crystal; space group; method; DOS within ~0.2 eV of E_F [states/eV per atom]; mean Fermi velocity ⟨v_F⟩ [10⁵ m/s]
Ti₂CdC; R3m, #160; LDA; 0.653; 2.843